First-principles data

With PET-MAD-S 1.6 (machine-learned potential), we obtain for SrB6 (Pm-3m) a bulk modulus B_0 of 132 GPa.